crystal	symmetry	case	method	remark	result
near-interfacial As vacancy in the HfO<sub>2</sub>/GaAs(001) heterostructure (Ga-terminated substrate)	-	4.7 Å into the GaAs from interface 1, the upper cation-terminated (001) face of GaAs against HfO<sub>2</sub>, site bonded to 4 Ga	TASK	one site in one model; not converged with the cell's size; the same calculation in HSE06 missed its lab check	effective correlation energy U_eff at charge state 0 0.07 eV
bare Ge(100), with buckled dimers (p(2×2))	-	O atom (bonded to Mo) of intact adsorbed MoOCl4, coverage 0.78 per nm²	PBEsol ΔSCF on r2SCAN+rVV10 geometries	not checked against measurements; at best metastable, as a reacted form is lower; less sure, as electrons probably drifted into a level that the hole pulls down	O 1s BE shift (reference: O attached to Mo in MoOCl<sub>4</sub> vapor) -2.46 eV
amorphous InGaZnO_x (In/Ga/Zn molar ratio 3/1/1)	-	O atom (bonded to 1 In, 1 Ga and 1 Zn; 2.58 Å from the defect) at interstitial H (charge -1; as H on metal; nearest metals In at 1.9 Å, In at 2.0 Å, Zn at 2.7 Å, Ga at 2.9 Å and In at 3.4 Å)	HSE06 on r2SCAN geometries	such values missed their lab check; a learned potential made the glass; usually not the lowest form at this charge	¹⁷O quadrupolar coupling constant C_Q 5.76 MHz
GaN (gallium nitride)	-	manganese–lithium defect pair (Mn<sub>Ga</sub>–Li<sub>i</sub>), charge +1, spin 2, about C1 symmetry, nucleus: Ga with 4 N at 1.94 to 1.96 Å, 3.14 Å from the atom with the most spin	r2SCAN on HSE06 geometries	the isotropic part lacks core polarization; in a test radical the isotropic part was over 25% off the all-electron value	isotropic hyperfine parameter a(⁶⁹Ga) 16.1 MHz; dipolar hyperfine coupling T(⁶⁹Ga) (A∥ = A<sub>iso</sub> + 2T) 1.05 MHz
reaction of Si(CH<sub>3</sub>)<sub>4</sub> with N<sub>2</sub>H<sub>4</sub> to form Si(CH<sub>3</sub>)<sub>3</sub>(NHNH<sub>2</sub>) and CH<sub>4</sub> in the gas phase	-	-	CCSD(T)//ωB97X-D3(BJ)	-	enthalpy change from reactants to products at 298 K -61.1 kJ mol⁻¹
ZnO (zinc oxide)	-	selenium on the oxygen site (SeO), overall spin moment 1 μB when the defect charge is +1, 0 μB when it is 0	HSE06 hybrid DFT	from an extrapolated curve; such barriers missed their lab check, and real ones can be far lower	Marcus electron-capture barrier, q = +1 1.26 eV; classical barrier for hole capture at charge state 0 (configuration-coordinate diagram) 0.02 eV; E<sub>b</sub> (Marcus), hole capture, q = 0 0.03 eV
amorphous gallium-zinc oxide (5:1 Ga:Zn)	-	Zn atom (neighbours O at 1.98, 1.99, 1.99 and 2.03 Å; nearest metal Ga at 3.06 Å), no defects, quench #3	r2SCAN meta-GGA	not checked against measurements; a learned potential made the glass	initial-state contribution to the Zn 1s binding energy shift from the average over Zn atoms in the defect-free film -0.01 eV
amorphous gallium-zinc oxide (2:1 Ga:Zn)	-	O atom (bonded to 2 Ga and 1 Zn; 2.95 Å from the defect) at an O vacancy holding two H (charge 0; as two H on metals; the missing O was bonded to 2 Ga and 1 Zn; nearest metals Ga at 1.7 Å, Ga at 1.9 Å, Zn at 2.0 Å, Zn at 3.0 Å and Ga at 3.1 Å)	r2SCAN meta-GGA	such values missed their lab check; a learned potential made the glass	¹⁷O quadrupolar coupling constant C_Q 5.36 MHz; electric-field-gradient (EFG) asymmetry η 0.79
clean (-111)-oriented monoclinic HfO<sub>2</sub> surface	-	S atom (in ClOS; bonded to O and Cl, and to O of the surface) of reacted SOCl2 (split into ClOS (on Hf and O) and Cl (on Hf)), surface concentration Γ = 0.76 nm⁻²	r2SCAN on r2SCAN+rVV10 geometries	other products may be lower; less sure, as electrons probably drifted into a level that the hole pulls down	Bader atomic charge q(S) in the core-hole final state, hole charge counted 1.79 e; change in adsorbate Bader electron population from the ground state to the core-hole state (overestimates electron transfer) 0.77
gaseous MoCp(allyl)(CO)	-	name: (allyl)(carbonyl)(cyclopentadienyl)molybdenum	binary-encounter-Bethe (BEB) theory on G0W0 levels//ωB97X-D3(BJ)	not checked against measurements; a ground state's spin is unsure	rate coefficient for ionization by electron impact (Maxwell–Boltzmann distribution, k_BT_e = 2 eV) 2.1e-15 m³/s; rate coefficient for ionization by electron impact (Maxwell–Boltzmann distribution, k_BT_e = 3 eV) 1.2e-14 m³/s; rate coefficient for ionization by electron impact (Maxwell–Boltzmann distribution, k_BT_e = 5 eV) 5.6e-14 m³/s; rate coefficient for ionization by electron impact (Maxwell–Boltzmann distribution, k_BT_e = 10 eV) 2.4e-13 m³/s
Ti_5 cluster on monolayer MoSe<sub>2</sub>	-	without surface reaction	r2SCAN+rVV10	this method missed its lab check; rests on an intact structure that is metastable against reacting with the surface	energy difference between heaped or upright and flat-lying structures (former minus latter) -0.41 eV
clean Si(111)-(2×2) adatom–rest-atom surface	-	C atom (in C5H7O2; bonded to H and 2 C) of reacted acetylacetone (enol) (split into C5H7O2 (on Si) and H (on Si)), surface concentration Γ = 0.65 nm⁻²	r2SCAN on r2SCAN+rVV10 geometries	the real surface's full reconstruction is left out; other products may be lower	Bader charge on C in the ground state 0.12 e
InN (0001) face covered with adsorbed hydrogen	-	reaction InCH3(g) + H* → InH(CH3)* (insertion in a surface bond) at a surface In atom, 3/4 ML H, 1.30 nm² supercell	HSE06-D3(BJ)//r2SCAN+rVV10	not checked against measurements	E<sub>ads</sub> of the unreacted molecule (negative = bound) -2.42 eV
amorphous indium-zinc oxide (1:2 In:Zn)	-	O atom (bonded to 1 In and 3 Zn; 3.26 Å from the defect) at interstitial H (charge -1; as H on metal; nearest metals Zn at 1.6 Å, In at 1.8 Å, Zn at 2.4 Å, Zn at 2.9 Å and Zn at 3.1 Å)	r2SCAN meta-GGA	not checked against measurements; a learned potential made the glass; usually not the lowest form at this charge; without the cell's charged background, about 0.2 eV higher per unit of positive charge; with the core hole its sign may differ	initial-state contribution to the O 1s binding energy shift from the average over O atoms in the defect-free film 0.25 eV; initial-state oxygen 1s core-electron binding energy minus that of the same atom without the defect -0.05 eV
c-indium(III) oxide	-	ruthenium on the indium site (RuIn), In site type: 6 × O at mean 2.18 Å, spin polarization 3 μB at q = +2 and 2 μB at q = +1	HSE06 + one-dimensional multiphonon theory	the host also self-traps holes; the repulsion is overstated; such values missed their lab check badly, and real capture can be far faster	σ<sub>p</sub>(T = 300 K) for direct multiphonon capture of a hole at a defect of charge +1 1.5e-22 cm²; σ<sub>p</sub>(T = 150 K) for direct multiphonon capture of a hole at a defect of charge +1 1.8e-24 cm²; σ<sub>p</sub>(T = 450 K) for direct multiphonon capture of a hole at a defect of charge +1 1.6e-21 cm²; direct multiphonon hole capture coefficient at room temperature for the defect in charge state +1 7.9e-16 cm³/s; thermal activation energy of σ<sub>p</sub> near 300 K, hole capture by the defect in charge state +1 0.16 eV
Cd-substituted SiGe (F-43m, Si-site dopant fraction 6.25%, dopant concentration 1.5×10²¹ cm⁻³)	-	ordered alloy, neutral dopants in a periodic supercell, undoped r2SCAN lattice parameters, without SOC	r2SCAN meta-GGA	not checked against measurements; one dopant per cell can't show mixed charge states	free-hole count per dopant 2
Mo (molybdenum)	Im-3m, cubic	Sn substituting for Mo at a ⟨100⟩ edge dislocation, ⟨100⟩(011) slip system, dislocation line along ⟨011⟩, one defect every 8.9 Å along the dislocation	r2SCAN on PBEsol geometries	this method missed its lab check in other metals	binding energy to the dislocation (positive = attractive) 1.45 eV
amorphous indium-gallium oxide (1:5 In:Ga)	-	O atom (bonded to 3 Ga; 3.41 Å from the defect) at an O vacancy (charge 0; the missing O was bonded to 3 Ga; nearest metals Ga at 1.4 Å, Ga at 1.7 Å, Ga at 2.8 Å, Ga at 3.1 Å and Ga at 3.3 Å)	LAK on r2SCAN geometries	such values missed their lab check; a learned potential made the glass; includes a lasting rearrangement of the glass	¹⁷O quadrupolar coupling constant C_Q 3.09 MHz
Al<sub>8</sub>SbAs<sub>7</sub>	F-43m, cubic	silicon on the aluminum site (SiAl), ordered alloy, 16e, first shell of 3 As and 1 Sb at 2.49 Å on average, atoms exchanged with elemental reservoirs	HSE06 hybrid DFT	not checked against measurements	energy of defect formation with the Fermi level at the gap centre 1.10 eV; most stable charge state with the Fermi level at midgap 1 e; E<sub>form</sub> at the VBM (q = +1) 0.27 eV
HfO<sub>2</sub> in the polar orthorhombic Pca2_1 structure with Al replacing 3.12% and Sc replacing 3.12% of the cations, charge-balanced by vacancies on 1.56% of the O sites	-	no applied stress, random alloy modelled by one Hf<sub>30</sub>AlScO<sub>63</sub> SQS, single-domain, axis convention: 1 the longest axis, 3 parallel to P on the fluorite-referenced branch	DFT (PBEsol)	not checked against measurements	piezoelectric coefficient d<sub>33</sub> -2.8 pm/V; piezoelectric coefficient d<sub>31</sub> -2.2 pm/V; piezoelectric coefficient d<sub>32</sub> -1.6 pm/V; piezoelectric coefficient d<sub>15</sub> -1.8 pm/V; piezoelectric coefficient d<sub>24</sub> 7.2 pm/V; d33,f (clamped film, along c) -4.01 pm/V
zinc-blende InP	F-43m	Se on P's site next to a vacancy of In, in its lowest form at each charge	HSE06 hybrid DFT	the spin is unsure	ε(0/-1) − E<sub>VBM</sub> at ΔV/V = -1.5% (hydrostatic) 0.386 eV; ε(0/-1) − E<sub>VBM</sub> at ΔV/V = +1.5% (hydrostatic) 0.475 eV; defect level (0/-1) above E<sub>v</sub> with -2% biaxial strain in the (001) plane, in the energetically preferred orientation 0.316 eV; defect level (0/-1) above E<sub>v</sub> with +2% biaxial strain in the (001) plane, in the energetically preferred orientation 0.368 eV; defect level E(0/-1) − E<sub>v</sub> in the most stable orientation, uniaxially stressed along [110] to -1% strain 0.361 eV; defect level E(0/-1) − E<sub>v</sub> in the most stable orientation, uniaxially stressed along [110] to +1% strain 0.419 eV
bare W(110)	-	one impact of a neutral 5 eV F atom, incident along the normal, on a line that passes 0.87 Å from W at the top and 0.84 Å from W 2.1 Å below the top, slab at 0 K	r2SCAN molecular dynamics	one trajectory, not a mean	final kinetic energy of the remaining atoms after 239 fs 1.35 eV; ΔE<sub>pot</sub> at end of run (239 fs) 1.37 eV; cumulative energy removed by heat-bath damping at the end of the run (t = 239 fs) 0.36 eV
amorphous In-Ga oxide (In:Ga = 3:1)	-	In atom (neighbours O at 2.06, 2.13, 2.14 and 2.32 Å; H at 1.95 Å; nearest metal In at 3.33 Å; 1.95 Å from the defect) at interstitial H (charge -1; as H on metal; nearest metals In at 2.0 Å, In at 2.1 Å, In at 2.1 Å, In at 2.4 Å and In at 4.0 Å)	HSE06 ΔSCF on r2SCAN geometries	not checked against measurements; a learned potential made the glass; usually not the lowest form at this charge; without the cell's charged background, about 0.2 eV higher per unit of positive charge	ΔE<sub>B</sub>(In 3d) with respect to the pristine-film In average 0.18 eV
diffusion of subsurface P toward the Si-terminated tetragonal MoSi<sub>2</sub>(112) surface	-	areal density 1.2 P atoms/nm², from the strongest binding site no more than 2.15 Å below the surface to the strongest one on it	rev-vdW-DF2	not checked against measurements; a host atom moved far off its site; metastable, as a structure with a displaced host atom lies over 1 eV lower; the saddle leads to a state with a displaced host atom	E<sub>a</sub> (overall, without ZPE) 0.08 eV; ZPE correction to E<sub>a</sub> -0.03 eV
SiGe oxide etching by acid hydrolysis with H<sub>3</sub>O⁺(aq) (cluster Ge(OH)<sub>3</sub>-OSiH<sub>3</sub>, Ge-O bond broken)	-	2 extra explicit H2O, [etchant] = 1 M, associative pathway	B3LYP-D4/C-PCM	this method missed its lab check; probably too high, as the hydronium must stay beside the bond	free energy rise between the two structures that determine the ωB97M-V barrier (25 °C) 55.9 kJ mol⁻¹
a free-standing (10-10) film of 6 cation layers cut from wurtzite (P63mc) GaN	-	2×1 cell, bare, doped with 1 Sc for Ga per 33 Å² cell, dopants in the second cation layer	r2SCAN on r2SCAN+rVV10 geometries	the same calculation in r2SCAN+rVV10 missed its lab check	E<sub>seg</sub> (vs. film center, < 0 favorable) -0.035 eV per Sc
SiO<sub>2</sub> on Si<sub>0.5</sub>Ge<sub>0.5</sub>(001) coherently strained to Si	-	Si dangling bond (backed by two Si and one Ge, a model of the Pb1 centre) near the interface, 1.0 Å into the Si0.5Ge0.5 from interface 1, total charge -1, reaction: Si-H + H in a bond of the channel → bare Si + H2	r2SCAN meta-GGA	one path at one site in one model; the bonds that change differ from those named; the same calculation in HSE06 missed its lab check	E<sub>a</sub>,fwd 1.14 eV
β-Si3N4(0001) with 6.0 NH2 and 6.0 NH per nm²	-	reaction N-Zr(NEtMe)3* + NH3 + NH3 → N-Zr(NH2)(NEtMe)2* + HNEtMe + NH3 (co-reactant's ligand exchange; following N-H* + Zr(NEtMe)4 → N-Zr(NEtMe)3* + HNEtMe; the grafted Zr is bonded to one NH and one NH2 of the surface), 1.50 nm² cell	transition-state theory on HSE06-D3(BJ)//r2SCAN+rVV10 with a ωB97M-V cluster correction	r2SCAN+rVV10 missed its lab check on barriers; a higher saddle may lie on the way	log10(k<sub>f</sub>/s⁻¹) at 100 °C starting from the adsorbed pre-reaction complex -6.4; log10(k<sub>f</sub>/s⁻¹) at 200 °C starting from the adsorbed pre-reaction complex -2.6; log10(k<sub>f</sub>/s⁻¹) at 300 °C starting from the adsorbed pre-reaction complex -0.1; log10(k<sub>f</sub>/s⁻¹) at 400 °C starting from the adsorbed pre-reaction complex 1.6
the fourth intermediate in the aqueous oxidation of the Si-H bond of SiF3-H by H2O2 with F⁻	-	3 further explicit waters, etchant at 1 mol/L, its parts already together, multistep oxidation; at this point: adduct	B3LYP-D4/C-PCM	-	silicon–hydrogen separation along the bond to the leaving group 1.500 Å; silicon–oxygen distance in the new bond 1.841 Å; angle of the new bond relative to the bond to the leaving group 84 degrees
InGaZnO<sub>4</sub> (IGZO)	P2/m, monoclinic	zinc–vacancy defect pair (ZnGa–VGa), ordered-cation model, N↑ − N↓ equivalent to 2 μB at q = 0 and 1 μB at q = -1	HSE06 hybrid DFT	such energies were too low in their lab check	optical ionization energy (vertical) for electron detrapping from charge -1 2.74 eV; vertical emission energy for radiative capture of a hole by the defect in charge state -1 0.28 eV
dissociation of adsorbed CH<sub>3</sub>CH(CH<sub>3</sub>)CH<sub>3</sub> into CH<sub>3</sub>C(CH<sub>3</sub>)CH<sub>3</sub>* and H* on Al-terminated NiAl(100)	-	-	harmonic transition-state theory on rev-vdW-DF2	this method missed its lab check on barriers	log10 of the forward rate coefficient in s⁻¹ at 200 °C 0.6; log10 of the forward rate coefficient in s⁻¹ at 300 °C 2.6; log10 of the forward rate coefficient in s⁻¹ at 400 °C 4.0; log10 of the site-normalized backward rate constant in s⁻¹ at unit coverages, 300 °C -1.1; log₁₀ of the surface reaction probability per collision from the gas phase at 300 °C -9.4
single Pt atom adsorbed on the Ta(110) surface at a biaxial tensile strain of 1.5%	-	-	DFT (PBEsol)	the same calculation in r2SCAN+rVV10 missed its lab check on metal adatoms	energy of adsorption from the free atom (negative for stable adsorption) -7.718 eV